Simulation summary

* the gas-phase reaction GaCl2(OPh) → GaCl2 + OPh: PBE0-D3(BJ) Ga-O distance to the leaving ligand in the reactant 1.763 Å, total Wiberg-Mayer bond order to the leaving ligand 0.81, relaxed force constant of the bond that breaks 376 N/m, Bader charge on the leaving ligand in the reactant -0.62 e, electronic dissociation energy to unrelaxed fragments 313 kJ/mol
* DB_As (back bonds to two Ga) near the interface between Al₂O₃ and (001)-oriented GaAs with As termination, 0.7 Å into the GaAs from interface 1, the upper As-terminated (001) face of GaAs against Al2O3, total charge 0, reaction: As-H → bare As + H in a nearby bond: r2SCAN + transition-state theory with a kT/h prefactor (remark: one path at one site in one model; the bonds that change differ from those named; not checked against measurements) log10 of the zero-point-corrected forward rate per second (at 125 °C) -5.8, log10 of the zero-point-corrected forward rate per second (at 400 °C) 2.1, log10 of the zero-point-corrected reverse rate per second (at 125 °C) 7.7, log10 of the zero-point-corrected reverse rate per second (at 400 °C) 10.1